Computed values

Calculations on atomic Si adsorbed on Si-terminated Mo3Si(110) precovered with 8.9 Si per nm² (1.35 nm² cell) with r2SCAN+rVV10//rev-vdW-DF2 (remark: the same calculation in rev-vdW-DF2 missed its lab check on clean surfaces) yield a formation energy with SiH4(g) and H2(g) as reference states of -0.26 eV and an adsorption energy penalty vs. the clean surface (positive = weaker binding) of 0.26 eV.

Calculations on N2O(ads) → NO(ads) + N(ads) on acetylacetonate-covered Mo(110) (2.3 ligands/nm²) (1.75 nm² cell, acac: acetylacetonate) with optB88-vdW//rev-vdW-DF2 (remark: the same calculation in rev-vdW-DF2 missed its lab check on clean surfaces' barriers; the layer rearranges into a higher form than its reference, and a lower one may exist; an adsorbed state may be short-lived; it may split as it lands; the layer has a lower arrangement that the search missed; the barrier may be too high, as the path starts above the reactants' lowest state) yield an activation energy from the adsorbed reactant of 0.90 eV.

With r2SCAN ΔSCF on r2SCAN+rVV10 geometries, we obtain for a C atom (bonded to O and 2 C; one of 2 alike) of intact adsorbed 2,2,6,6-tetramethyl-3,5-heptanedione (enol) on am-Al2O3 with a surface OH concentration of 7.2 per nm² (coverage 0.45 per nm²) (remark: not checked against measurements; one small patch, and a learned potential made the glass; the surface is metastable, as it has a lower form) an initial-state part of the C 1s shift (relative to C bonded to O and 2 C in gaseous Hthd, a mean over 2 such atoms) of 1.27 eV.

With LAK on r2SCAN geometries, we obtain for an In atom (bonded to 5 O; 3.64 Å from the defect) at interstitial H (charge -1; as H on metal; nearest metals Ga at 1.7 Å, Ga at 1.9 Å, Ga at 2.8 Å, Ga at 2.9 Å and In at 3.3 Å) in amorphous InGaZnO_x (In/Ga/Zn molar ratio 3/2/1) (remark: such values missed their lab check, which had only other elements; a learned potential made the glass; usually not the lowest form at this charge) a ¹¹⁵In quadrupolar coupling constant C_Q of -343 MHz.